First-principles data

Task: estimate the r²SCAN-D4//ωB97X-D3(BJ) result for the reactant complex of the gas-phase protolysis HfF4 + PH3 → Hf(PH2)F3 + HF (singlet) (remark: not checked against measurements).
Answer: enthalpy at 298 K relative to the separated reactants -40.5 kJ/mol

Task: estimate the HSE result for platinum substituting for hafnium in HfZrO4 [Pc, no. 7] (polar orthorhombic phase, Hf and Zr in alternate (001) planes, charge -3, spin 1/2, about C1 symmetry, nucleus: Zr with 7 O at 2.02 to 2.33 Å and 1 Pt at 2.77 Å, 2.77 Å from the atom with the most spin) (remark: hardly checked against measurements for such a metal; this charge is never the stable one; the isotropic part lacks core polarization).
Answer: axial ⁹¹Zr hyperfine coupling b (A∥ = a + 2b) -1.06 MHz

Task: estimate the HSE06 on r²SCAN geometries result for an O atom (bonded to 2 In and 2 Zn; 2.91 Å from the defect) at an O vacancy holding one H (charge +1; as H on metal; the missing O was bonded to 3 In and 1 Zn; nearest metals Zn at 1.8 Å, In at 2.2 Å, In at 2.3 Å, In at 2.8 Å and In at 2.9 Å) in In-Zn-O in the amorphous phase (In:Zn at. ratio 1:1) (remark: such values missed their lab check; a learned potential made the glass; the sign means little, as η is near 1).
Answer: quadrupole coupling C_Q of ¹⁷O 3.48 MHz

Task: estimate the HSE06 on r²SCAN geometries result for a Ga atom (bonded to 4 O; to 5 O without the defect; 2.84 Å from the defect) at an O vacancy holding one H (charge +1; as H on metal; the missing O was bonded to 1 In and 2 Ga; nearest metals Ga at 1.8 Å, In at 1.9 Å, Ga at 2.8 Å, Ga at 3.3 Å and Ga at 3.4 Å) in amorphous In-Ga-Zn-O (In:Ga:Zn = 2:3:1) (remark: such values missed their lab check; a learned potential made the glass).
Answer: quadrupole coupling C_Q of ⁷¹Ga -27.9 MHz